When an isolated slab of 6 cation layers cleaved from bulk rutile GeO2 (P42/mnm) along the (110) plane (2×1 cell, bare, doped with 2 Sc for Ge and 1 O vacancy per 36 Å² cell, dopants in the second cation layer) is calculated with one-shot HSE06 on r2SCAN+rVV10 orbitals and geometries (remark: not checked against measurements), the solution energy (taking up bixbyite Sc2O3 and giving off rutile GeO2) is 1.119 eV per Sc.

When gaseous Fe(C2Me2)(CO)4⁺ (doublet, cation of: (2-butyne)tetracarbonyliron) is calculated with ωB97X-D3(BJ), the zero-point energy is 3.282 eV.

We ran HSE06 ΔSCF on r2SCAN geometries on P on Si's site next to P on Si's site in Si2N2O (space group Cmc21) (charge 0, atom: P with 1 O at 1.61 Å and 2 N at 1.76 to 1.78 Å, part of the defect) (remark: such values missed their lab check, which had only other elements) and found that its core-level P 2p binding-energy shift (relative to P on Si's site at charge +1) is -3.31 eV.

When the Ia-3 phase of In2O3 with rhenium incorporated at 3.12% of its indium sites (9.5×10²⁰ dopants per cm³) (periodic array of neutral dopants, site beside 6 O, at the undoped r2SCAN lattice, site symmetry -3, no spin-orbit coupling) is calculated with DFT (r2SCAN) (remark: not checked against measurements), the Fermi level above the conduction band edge (undoped host with as many electrons in jellium) is 1.212 eV.

When Bi substituting for La (Bi_La) in hexagonal La2O3 (space group P-3m1, #164) (charge +1, spin 1/2, about C3v symmetry, nucleus: Bi with 4 O at 2.13 to 2.14 Å, part of the defect, 2.13 Å from the atom with the most spin) is calculated with DD-PBE0 on HSE06 geometries (remark: this charge is never the stable one; the isotropic part lacks core polarization), the isotropic ²⁰⁹Bi hyperfine coupling a is 16566 MHz and the axial ²⁰⁹Bi hyperfine coupling b (A∥ = a + 2b) is 155 MHz.

We ran DD-PBE0 on HSE06 geometries on the Si-Zr pair (Si_Hf–Zr_Hf) in monoclinic HfO2 (space group P2_1/c, #14) (charge +1, spin 1/2, about C1 symmetry, nucleus: Si with 5 O at 1.70 to 1.89 Å, part of the defect, 2.76 Å from the atom with the most spin) (remark: the isotropic part lacks core polarization) and found that its isotropic ²⁹Si hyperfine coupling a is 15.7 MHz and its axial ²⁹Si hyperfine coupling b (A∥ = a + 2b) is -0.51 MHz.

We ran LAK on r2SCAN geometries on an In atom (bonded to 6 O; 3.68 Å from the defect) at an O vacancy holding one H (charge +1; as H on metal; the missing O was bonded to 1 In and 2 Ga; nearest metals Ga at 1.6 Å, In at 2.1 Å, Ga at 2.1 Å, In at 3.5 Å and Ga at 3.7 Å) in amorphous indium-gallium oxide (1:1 In:Ga) (remark: such values missed their lab check, which had only other elements; a learned potential made the glass) and found that its quadrupole coupling C_Q of ¹¹⁵In is -201 MHz.

When aqueous H2SO5 oxidation of Si–H in Si(OSiH3)(SiH3)2-H, a native-oxide-on-silicon cluster model (3 further explicit waters, etchant at 1 mol/L, its parts already together, one-step oxidation) is calculated with ωB97M-V/C-PCM//B3LYP-D4 (remark: this method missed its lab check), the Gibbs energy barrier at 25 °C (largest rise from the reactants or any minimum reached first) is 130.9 kJ/mol and the log10 of the Eyring rate per bond in s⁻¹ (25 °C, 1 mol/L of preassociated etchant) is -10.1.

We ran harmonic transition-state theory on r2SCAN+rVV10//rev-vdW-DF2 on the reaction Al(CH3CH(CH2)CH3)2(MeCp)* → Al(CH3CH(CH2)CH3)2* + (MeCp)* on Al-terminated D023-ZrAl3(110) (remark: the same calculation in rev-vdW-DF2 missed its lab check on barriers) and found that its log10 of the forward rate constant in s⁻¹ (200 °C) is 10.8, its log10 of the forward rate constant in s⁻¹ (300 °C) is 11.3, its log10 of the forward rate constant in s⁻¹ (400 °C) is 11.7, its log10 of the backward rate constant in s⁻¹ (300 °C, per site at unit coverages) is 3.6 and its log10 of the reaction probability per collision from the gas (300 °C) is 0.0.

When Si diffusion along the coincidence interface of Mo(001) with TiN(001) (matched at 8:9 surface cells, rotated by 45°, TiN strained by -0.7% and -0.7%) is calculated with DFT (r2SCAN) (remark: this method missed its lab check; an idealized interface), the segregation energy from its most stable site in bulk Mo (negative if bound) is -1.86 eV.

We ran DFT (r2SCAN) on O_i point defect near the interface of a-HfO2 on a-Al2O3 (3.2 Å into the amorphous HfO2 from interface 2, bonded to 1 Al + 1 Hf + 1 O at charge +2, bonded to 1 Al + 2 Hf at charge -2) (remark: one site in one model; the glass itself may hold the carrier; the same calculation in HSE06 missed its lab check) and found that its transition level above valence band of amorphous HfO2 (+1/0) is 0.50 eV.

We ran DD-RSH-CAM on In on Zn's site in MgZn7Se8 (space group F-43m) (an ordered alloy, on the 4b site with 4 Se neighbours at a mean 2.47 Å) and found that its distance from the In atom to its nearest neighbour, Se (charge +1) is 2.58 Å, its displacement of the In atom from the lattice site (charge +1) is 0.01 Å, its distance from the In atom to its nearest neighbour, Se (charge 0) is 2.68 Å, its displacement of the In atom from the lattice site (charge 0) is 0.09 Å, its distance from the In atom to its nearest neighbour, Se (charge -1) is 2.78 Å and its displacement of the In atom from the lattice site (charge -1) is 1.12 Å.

We ran rev-vdW-DF2 on the N in-diffusion saddle point for the mixed Ni–Si termination of NiSi(010) (axes b < a < c, the most weakly bound atom of an adsorbed layer of 10.4 N atoms/nm² (6 per cell), with the others left on the surface, between its most stable site on the surface and that up to 2.15 Å deep) (remark: the saddle leads to a state with a displaced host atom) and found that its vibrational frequency of N in the fixed host (lower of two modes across the path) is 615 cm⁻¹ and its vibrational frequency of N in the fixed host (higher of two modes across the path) is 812 cm⁻¹.

We ran DFT (r2SCAN) on BP (F-43m) with Ge on 3.12% of the P sites (1.3×10²¹ cm⁻³) (periodic array of neutral dopants, at the undoped r2SCAN lattice, no spin-orbit coupling) (remark: the same calculation in HSE06 missed its lab check) and found that its optical effective mass (undoped host with as many holes in rigid bands) is 0.416 m_e and its unscreened plasma energy (undoped host with as many holes in rigid bands) is 2.11 eV.

We ran DD-RSH-CAM on a K interstitial (K_i) in C-type Dy2O3 (remark: this charge state isn't settled) and found that its distance from the K atom to its nearest neighbour, O (charge -1) is 2.37 Å.

We ran rev-vdW-DF2//r2SCAN+rVV10 on the reaction O-W(NtBu)2(NMe2)* + NH2 → O-W(NtBu)2(NMeCH2)* + NH3 (hydrogen abstraction by a radical; following O-H* + W(NtBu)2(NMe2)2 → O-W(NtBu)2(NMe2)* + HNMe2; the grafted W is bonded to one O of the surface) on α-cristobalite SiO2(101) surface with 4.9 single silanol groups/nm² (1.63 nm² cell) (remark: not checked against measurements; depends by tenths of an eV on whether the radical is hydrogen-bonded; depends on whether the radical takes a hydrogen bond) and found that its activation barrier (from the adsorbed state) is -0.03 eV, its transition-state energy (relative to the separated reactants) is -0.20 eV, its reverse barrier (from the adsorbed products) is 0.90 eV and its overall barrier (largest rise from any state to a later one, desorption included) is 0.15 eV.

When Ca substituting for Be (Ca_Be) in wurtzite BeO (space group P6_3mc, #186) is calculated with DFT (r2SCAN), the unpaired electrons (charge +1) is 1, the unpaired electrons (charge 0) is 0.0 and the unpaired electrons (charge -2) is 0.0.

When an extra Ag atom in amorphous La2Si2O7 (charge -1, Fermi level at mid-gap, mean over cells' lowest sites) is calculated with PBEsol on r2SCAN geometries (remark: not checked against measurements; a learned potential made the glass), the solution energy (against bulk Ag) is 2.85 eV and the solution energy (against a free Ag atom) is -0.24 eV.

We ran DFT (r2SCAN) on a Zn atom (bonded to 4 O; 3.36 Å from the defect) at an O vacancy holding one H (charge +1; as H on metal; the missing O was bonded to 1 Ga and 2 Zn; nearest metals Ga at 1.8 Å, Zn at 1.9 Å, Zn at 2.6 Å, Zn at 3.4 Å and Ga at 3.4 Å) in amorphous gallium-zinc oxide (1:2 Ga:Zn) (remark: not checked against measurements; a learned potential made the glass; without the cell's charged background, about 0.2 eV higher per unit of positive charge; with the core hole its sign may differ) and found that its initial-state Zn 1s binding-energy shift (relative to its element's mean in the defect-free film) is -0.46 eV and its initial-state Zn 1s binding-energy shift (relative to the same atom without the defect) is -0.05 eV.

When an O atom (bonded to 3 In; 3.91 Å from the defect) at interstitial H (charge -1; as a hydroxyl; nearest metals In at 2.6 Å, In at 2.7 Å, In at 2.8 Å, In at 3.5 Å and In at 3.6 Å) in In2O3 with an amorphous structure is calculated with DFT (r2SCAN) (remark: not checked against measurements; a learned potential made the glass; the structure isn't a minimum in HSE06; it may ionize in a larger cell; metals trap two of the electrons, and in HSE06 such forms are almost never as stable as charge +1; includes a lasting rearrangement of the glass; without the cell's charged background, about 0.2 eV higher per unit of positive charge; with the core hole its sign may differ), the initial-state O 1s binding-energy shift (relative to its element's mean in the defect-free film) is -0.13 eV and the initial-state O 1s binding-energy shift (relative to the same atom without the defect) is 0.12 eV.

When an N dangling bond (backed by two Si and one Ga) near the interface of Si3N4 on the polar faces of Al0.25Ga0.75N (1.4 Å into the amorphous Si3N4 from interface 1, the metal face, (0001), of Al0.25Ga0.75N against Si3N4, total charge 0, reaction: N-H → bare N + H on a nearby anion) is calculated with DFT (r2SCAN) (remark: one path at one site in one model; a route with other bond changes is lower; only H's modes are counted; not checked against measurements), the zero-point correction to the forward barrier (with hydrogen) is -0.156 eV, the zero-point correction to the forward barrier (with deuterium) is -0.110 eV, the zero-point correction to the reverse barrier (with hydrogen) is -0.144 eV, the zero-point correction to the reverse barrier (with deuterium) is -0.102 eV, the zero-point correction to the reaction energy (with hydrogen) is -0.012 eV and the zero-point correction to the reaction energy (with deuterium) is -0.008 eV.

We ran RPBE//r2SCAN+rVV10 on the reaction HCl(g) → HCl(surface, split or whole) on hydroxylated monoclinic ZrO2(001), with 7.5 bridging OH per nm², after adsorbing 5.6 HCl per nm² (1.07 nm² cell) (remark: not checked against measurements; a rebuilt layer, which a real surface needn't reach) and found that its mean reaction energy (from zero up to this coverage) is -0.48 eV and its mean reaction energy (from 3.7 per nm² up to this coverage) is -0.21 eV.

We ran DFT (r2SCAN) on a He interstitial (He_i) in cubic BN (in the lowest form on its migration path) (remark: not checked against measurements) and found that its isotropic principal value of the elastic dipole (positive if it expands the crystal) (charge 0) is 9.9 eV.

We ran LAK on r2SCAN geometries on an O atom (bonded to 1 Ga and 2 Zn; 3.18 Å from the defect) at an O vacancy holding one H (charge -1; as H on metal; the missing O was bonded to 5 Zn; nearest metals Zn at 2.0 Å, Zn at 2.0 Å, Zn at 2.2 Å, Zn at 2.4 Å and Zn at 2.5 Å) in amorphous gallium-zinc oxide (1:5 Ga:Zn) (remark: such values missed their lab check; a learned potential made the glass; it may ionize in a larger cell; metals trap two of the electrons, and in HSE06 such forms are almost never as stable as charge +1) and found that its quadrupole coupling C_Q of ¹⁷O is 4.05 MHz.

When Al(dmap)I adsorbed on Al/Cu-terminated η2-CuAl(001) (axes b < c < a) (dmap: 1-dimethylamino-2-propoxide) is calculated with rev-vdW-DF2 (remark: this method missed its lab check), the formation energy (against Al(s), CH4(g), H2O(g), NH3(g), HI(g) and H2(g)) is 0.07 eV.

We ran rev-vdW-DF2//r2SCAN+rVV10 on XeF2 adsorbed at the bare (110) facet of In0.5Ga0.5As (coverage 0.69 per nm², reacted: split into Xe (unbound), F (on Ga) and F (on As), 2 Xe-F bonds opened) (remark: the same calculation in r2SCAN+rVV10 missed its lab check; the alloy is an ordered stand-in; other products may be lower) and found that its reactive adsorption energy from the gas (negative if exothermic) is -4.60 eV.

When an O atom (neighbours Zn at 1.98 Å (which has 4 O), In at 2.11 Å (5 O), In at 2.24 Å (5 O), In at 2.26 Å (5 O); 2.55 Å from the defect) at an O vacancy holding one H (charge -1; as H on metal; the missing O was bonded to 1 In, 1 Ga and 2 Zn; nearest metals Ga at 1.8 Å, Zn at 2.1 Å, In at 2.4 Å, Zn at 2.7 Å and Ga at 3.2 Å) in In-Ga-Zn oxide (amorphous, 3:2:1 metal atomic ratio) is calculated with LAK ΔSCF on r2SCAN geometries (remark: not checked against measurements; a learned potential made the glass; it may ionize in a larger cell; metals trap two of the electrons, and in HSE06 such forms are almost never as stable as charge +1; without the cell's charged background, about 0.2 eV higher per unit of positive charge), the core-level O 1s binding-energy shift (relative to its element's mean in the defect-free film) is 0.01 eV.

When gaseous SnCl2Br2 (name: dibromodichlorotin) is calculated with G0W0@ωB97X-D3(BJ)//ωB97X-D3(BJ), the binding energy of occupied level 1 (counted from the highest, with levels of like energy grouped) is 11.5 eV.

We ran RPBE on rescaled r2SCAN geometries on the B-O pair (interstitial B and interstitial O) in Al (space group Fm-3m) (108-site supercell, 4.42 Å apart, sharing no host neighbours, B beside 6 Al, O beside 4 Al) (remark: not checked against measurements) and found that its binding energy (positive if they attract) is -0.017 eV.

When S on O's site in alpha-quartz GeO2 (space group P3121) (net spin 0 μB at charge +2 and 1 μB at charge +1, in a metastable form at charge +2) is calculated with DFT (r2SCAN) (remark: the same atoms are lower as another defect; this method missed its lab check), the transition level above valence band (+2/+1) is 0.15 eV and the transition level below conduction band (+2/+1) is 4.06 eV.

We ran r2SCAN on r2SCAN+rVV10 geometries on an F atom (bonded to Si of the surface) of reacted NF3 (split into FN (on Ge and Si), F (on Si) and F (on Ge)) on Si0.5Ge0.5(100)-(2×1), with one Cl on each dimer atom (coverage 0.82 per nm²) (remark: one random arrangement of the alloy; other products may be lower) and found that its Bader charge of F (ground state) is -0.88 e, its Bader charge of F (with the core hole, counting its charge) is -0.10 e and its adsorbate's gain of Bader electrons with the core hole (which overstates the charge transfer) is 0.22.

We ran DD-r2SCAN on an Al-vacancy complex (Al_C–v_C) in diamond (C) (net spin 1 μB at charge -2 and 0 μB at charge -3) (remark: an unsure charge correction; such values missed their lab check) and found that its emission width at 0 K (electron capture at charge -2) is 0.18 eV and its emission width at 0 K (hole capture at charge -3) is 0.18 eV.